Computed values

According to transition-state theory on r2SCAN+rVV10, the reaction [C5H5N]* + Ru(chd)(CO)3 → [C5H5N]Ru(chd)(CO)2* + CO (Ru(chd)(CO)3 = tricarbonyl(1,3-cyclohexadiene)ruthenium) at a full inhibitor layer of pyridine (bound by pyridine → pyridine*; 2.5 per nm²) on clean ruthenium (0001) surface (1.57 nm² slab cell, gas phase at 10 Pa) (remark: not checked against measurements; with estimated vibrations) has a log10 A (s⁻¹), reaction from the adsorbed state, 250 °C of 10.2 and a log10[k(250 °C)/s⁻¹] for the adsorbed precursor state reacting of -4.4.
According to TASK on r2SCAN+rVV10 geometries, 2H-WSe2 (P63/mmc) with Nb on 12.5% of the W sites (2.0×10²¹ cm⁻³) (bulk layered crystal, periodic array of neutral dopants, at the undoped r2SCAN+rVV10 lattice, no spin-orbit coupling) (remark: not checked against measurements) has a ratio of doped to pristine band group velocity at the Fermi level, with supercell folding corrected for of 0.97, an unfolded spectral weight at the Fermi level of 89 %, a Nb-projected weight of the band at EF of 13 % and a pre-doping band weight on the replaced atom at EF of 9.5 %.
According to r2SCAN, an O atom (bonded to 2 In and 1 Ga; 3.45 Å from the defect) at an O vacancy holding two H (charge +2; as one H on metal and a hydroxyl; the missing O was bonded to 2 In, 1 Ga and 1 Zn; nearest metals Zn at 2.0 Å, Ga at 2.1 Å, In at 2.5 Å, In at 2.9 Å and Ga at 3.2 Å) in amorphous phase of In-Ga-Zn-O with 1:2:1 cation stoichiometry (remark: not checked against measurements; a learned potential made the glass; without the cell's charged background, about 0.2 eV higher per unit of positive charge; with the core hole its sign may differ) has an initial-state O 1s core-level binding energy shift relative to the O average in the defect-free film of 0.36 eV and an O 1s binding energy shift without final-state effects, relative to the same atom in the absence of the defect of 0.39 eV.
According to HSE06-D3(BJ)//r2SCAN+rVV10, the etch step (*Si)2(*SiH)Si(NH2) + HCl(g) → (*Si)2(*SiH)SiCl + NH3(g) (HCl replacing NH2) on Si(100)-(2×1) surface with one NH2 and one H per dimer (all NH2 on the same side of the dimer row) (1.18 nm² supercell) (remark: its k-points omit Γ, so the gap may be too wide; the saddle covers only a later part of the step) has a calculated HOMO–LUMO gap of the thin slab at the transition state, including surface states of 2.01 eV.
According to r2SCAN+rVV10, Sn-alloyed anatase TiO2 with 1 Sn on the Ti sublattice per 16 formula units (P-4m2, stress-free) (remark: not checked against measurements) has a min(a, b, c) of 3.784 Å, an intermediate unit-cell length of 3.784 Å, a largest lattice constant of 9.612 Å, a volume per f.u. of 34.41 Å3 and a maximum atomic offset with respect to the ideal structure of 0.09 Å.
According to r2SCAN+rVV10, SiH4 on unpassivated IrO2(110) (undissociated, 0.83 molecules/nm²) (remark: this method missed its lab check; the thin slab distorts; at best metastable, as a reacted form is lower in r2SCAN+rVV10) has an adsorption energy (negative if bound) of -1.64 eV.
At the r2SCAN with HSE06 band edges level, Pd_{i} in sinoite (disilicon dinitride oxide) (remark: a lower state may be missing; less sure for a partly filled d or f shell; the host's gap may be too narrow) shows an E(+1/0) - E_VBM of 2.55 eV, an E_CBM - E(+1/0) of 4.07 eV, an E(0/-2) - E_VBM of 5.27 eV and an E_CBM - E(0/-2) of 1.35 eV.
At the transition-state theory on optB88-vdW//r2SCAN+rVV10 level, butanal adsorbed on clean cobalt (0001) surface (0.84 nm² slab cell, gas phase at 10 Pa) (remark: not checked against measurements) shows a log10 of the equilibrium fractional coverage by the intact molecule at 250 °C, ignoring reactions of -4.2.
According to r2SCAN, Ag on Al's site in α-Al2O3 [R-3c] (charge -2, Ag relaxed off the site) has a d(Ag–O) for the 3 closest O neighboring Ag or its starting site of 2.08 Å, a longitudinal force constant between Ag and each of the 3 nearest O atoms neighboring it or its starting site of 11.2 eV/Å², a d(Ag–O) for the 4th–6th nearest O atoms among those neighbouring Ag or its original site of 2.53 Å and an Ag–O stretching force constant for the 4th to 6th nearest O among the neighbors of Ag and of its initial site of 2.2 eV/Å².
At the r2SCAN ΔSCF on r2SCAN+rVV10 geometries level, a surface Mo atom (bonded to 10 Mo, and to O of the adsorbate; 0.1 Å above the adsorbate-free surface's top heavy atom; one of 3 alike) beside reacted MoO2Cl2 (split into ClMo (on Mo), 2 × O (on Mo) and Cl (on Mo)) on adsorbate-free Mo(110) (surface concentration Γ = 0.89 nm⁻²) (remark: its lab check passed, but had no case like this; other products may be lower) shows a Mo 3d5/2 core-level binding energy relative to EF (calibrated against one experimental peak) of 227.99 eV, a Mo 3d5/2 CLS relative to the substrate component of 0.09 eV, an initial-state component of the Mo 3d5/2 binding energy shift with respect to the substrate line of 0.23 eV and a ΔBE_final(Mo 3d5/2) vs. substrate peak of -0.14 eV.
According to r2SCAN, B-doped wurtzite AlN with B on 8.33% of cation sites, filling adjacent (0001) planes one after another (no external stress, supercell composition Al44B4N48) has an ε11^S (static, ⊥ c) of 8.46 and a c-axis static dielectric constant, strain-clamped of 9.42.
At the PBEsol on r2SCAN+rVV10 geometries level, a slab model of the monoclinic ZrO2 (110) surface (P21/c, free-standing, 8 cation layers) (double-sided H2O adsorption, 3 per side per 39 Å² cell) (remark: the same calculation in r2SCAN+rVV10 missed its lab check) shows a surface formation energy (mean of both faces, relative to the crystal and free H2O at 0 K) of -0.35 J/m² and a ΔE_ads per H2O vs. the bare slab (exothermic if negative) of -1.378 eV.
At the RPBE on r2SCAN geometries level, Sn on Ta's site in amorphous TaN (mean over sites) (remark: not checked against measurements; a learned potential made the glass) shows a substitution energy with bulk Sn and bulk Ta as reference states of 3.34 eV.
At the ωB97M-V/SMD//B3LYP-D4 with 12 explicit outer waters level, [MnCl(OH)(H2O)4] in aqueous solution (octahedral, spin multiplicity 6) shows a total IAO charge on the outer water molecules of 0.06 e.
At the HSE06 on r2SCAN+rVV10 geometries level, Al0.75Sc0.25N:Ga (8.33 cat%), layered hexagonal structure with the layers fixed flat (zero stress, one Al32Sc12Ga4N48 special quasirandom structure (SQS)) (remark: not checked against measurements) shows a relative energy (wurtzite phase = 0) of 136.6 meV per formula unit.
At the PBEsol level, rutile-structured TiO2 with Ti-site co-substitution of 1 Ga and 1 V per 8-f.u. supercell (lowest in energy of the arrangements tried, cell shape and volume relaxed, space group P1) (remark: not checked against measurements) shows a lowest zone-centre optical mode frequency (24-atom cell, LO–TO splitting neglected) of 86 cm-1 and a highest optical phonon frequency at q = 0 (24-atom cell, no non-analytical correction) of 826 cm-1.
At the r2SCAN+rVV10 level, the ligand transfer F* + SiCl4 → Cl* + SiFCl3, which hands Cl to a top Si atom (originally bonded to 3 O and 1 F) on α-cristobalite SiO2(101) with 4.9 F per nm² (1.63 nm² cell) (remark: not checked against measurements) shows a pre-reaction adsorption energy, negative for a bound state of -0.37 eV, an energy change of reaction, separated reactants to products after desorption of 0.00 eV, a ΔE from separated reactants to adsorbed products, prior to desorption of -0.40 eV and a desorption energy of the volatile product of 0.40 eV.
At the HSE06 (relaxed in HSE06) level, substitutional F at the O site in amorphous In2O3 (EF = EC, relative to ½F2 and ½O2, O site with In neighbors at 2.12, 2.13, 2.26 and 2.36 Å in the pristine host) (remark: a learned potential made the glass; not checked against measurements; one site in one model) shows a formation energy in charge state +1 of -1.34 eV and a formation energy in charge state -1 of 2.29 eV.
At the PBEsol level, AlPtCa [Pnma, #62] (r2SCAN-optimized geometry with lattice parameters b < a < c) shows a ρ₀λ product along a (constant mean free path approximation) of 17.4 ×10⁻¹⁶ Ω m², a (ρ₀λ)_b, constant mean free path of 10.1 ×10⁻¹⁶ Ω m², a resistivity–mean free path product for transport along c, constant-λ approximation of 33.2 ×10⁻¹⁶ Ω m² and a ρλ product (constant mean free path, from the direction-averaged conductivity) of 16.0 ×10⁻¹⁶ Ω m².
At the r2SCAN+rVV10 level, Gd-substituted GaN in the zinc blende structure, with a Gd cation site fraction of 41.7% (zero stress, one Ga28Gd20N48 special quasirandom structure (SQS)) (remark: not checked against measurements) shows a relative energy (wurtzite phase = 0) of 69.8 meV per formula unit.
According to HSE06 ΔSCF, an O atom (bonded to 4 Hf at 2.17 to 2.27 Å; 2.0 Å into the amorphous HfO2 from the interface) in a stack of amorphous HfO2 on amorphous SiO2 (remark: atoms' shifts narrowly missed their lab check; one small model of the interface) has an O 1s binding energy shift relative to the average inside the amorphous HfO2 of 0.67 eV.
According to TASK on r2SCAN geometries, InGaZnO4:Sn (R3m, 25% substitution on the Ga site, [Sn] = 3.1×10²¹ cm⁻³) (ordered uncharged dopants in a crystal with separate gallium and zinc layers, r2SCAN-optimized lattice of the undoped material, spin-orbit effects ignored) (remark: the same calculation in HSE06 missed its lab check) has an optical bandgap increase with EF raised rigidly in the undoped host bands to give the same electron count of 1.906 eV, a Drude effective mass of the dopant-free host with as many conduction electrons, modelled with rigid bands of 0.655 mₑ and an unscreened plasma energy of the undoped host in the rigid-band approximation at the same electron concentration of 2.54 eV.
At the r2SCAN+rVV10 level, the etch step F2(g) → F (on a further Si) + F (on the site's own Si and its neighbour Ge), with the surface's Si-Ge parted (the first reaction of F2 near the Si-Si back bond of (*Ge)(*GeF)(*Si)SiF) on dimerized Si0.5Ge0.5(100)-(2×1) with all dimer atoms singly capped by fluorine (at a site with one Si that starts bonded to F at 1.59, Si at 2.35, Ge at 2.39 and Ge at 2.47 Å, 1.22 nm² cell) (remark: one random arrangement of the alloy; the saddle may be that of another motion; so low a frequency is only rough) shows a lower-bound value of the transition structure's imaginary frequency of 64 cm-1.
At the DD-r2SCAN level, interstitial C in beta-Ga2O3 [C2/m] (net spin 0 μB at charge 0 and 1 μB at charge -1, in a metastable form at charge 0) (remark: a lower electronic state was found; one vibration describes it poorly; from an extrapolated curve; such values missed their lab check) shows a Huang-Rhys parameter for charge state -1, from the relaxed geometry of charge state 0 of 80.